Crystal; Symmetry; Method; Result
Li2Pd5Te; I4/mmm; r²SCAN; surface energy γ of the lowest-energy face in its most stable termination 0.54 J m-2
Mo2BC; Cmcm; r²SCAN; "surface energy γ of the lowest-energy face in its most stable termination 2.01 J m-2; Φ (lowest-energy face, lowest-energy termination) 4.12 eV"
Hf2Ta2VAlC4; P6_3/mmc; r²SCAN; "surface energy γ of the lowest-energy face in its most stable termination 1.63 J m-2; Φ (lowest-energy face, lowest-energy termination) 4.03 eV"
MgHf4N5; I4/m; r2SCAN+rVV10; "surface energy γ of the lowest-energy face in its most stable termination 1.94 J m-2; Φ (lowest-energy face, lowest-energy termination) 2.02 eV"
SrRh2B2; Fddd; r²SCAN; "surface energy γ of the lowest-energy face in its most stable termination 1.06 J m-2; Φ (lowest-energy face, lowest-energy termination) 2.36 eV"
Ca3PdBi2; Pnma; r²SCAN; surface energy γ of the lowest-energy face in its most stable termination 0.56 J m-2
TiAs (titanium arsenide); P6_3/mmc; r²SCAN; surface energy γ of the lowest-energy face in its most stable termination 1.16 J m-2
LaMgAl4; F-43m; r²SCAN; surface energy γ of the lowest-energy face in its most stable termination 0.78 J m-2
TlAgTiTe3; P2_1/m; r2SCAN+rVV10; surface energy γ of the lowest-energy face in its most stable termination 0.30 J m-2
La3Te2S; P-3m1; r²SCAN; "surface energy γ of the lowest-energy face in its most stable termination 0.49 J m-2; Φ (lowest-energy face, lowest-energy termination) 2.67 eV"
Sc2PtSi; Amm2; r²SCAN; surface energy γ of the lowest-energy face in its most stable termination 1.47 J m-2
HfSe; P4/nmm; r²SCAN; "surface energy γ of the lowest-energy face in its most stable termination 0.14 J m-2; Φ (lowest-energy face, lowest-energy termination) 3.36 eV"
NbW4Si10; I4/mmm; r²SCAN; surface energy γ of the lowest-energy face in its most stable termination 2.35 J m-2
LaNi2Al3; P6/mmm; r²SCAN; "surface energy γ of the lowest-energy face in its most stable termination 0.82 J m-2; Φ (lowest-energy face, lowest-energy termination) 3.34 eV"
Ce2NBr; R-3m; r²SCAN; "surface energy γ of the lowest-energy face in its most stable termination 0.34 J m-2; Φ (lowest-energy face, lowest-energy termination) 4.67 eV"
Zr3ZnO; Cmcm; r²SCAN; "surface energy γ of the lowest-energy face in its most stable termination 1.63 J m-2; Φ (lowest-energy face, lowest-energy termination) 3.71 eV"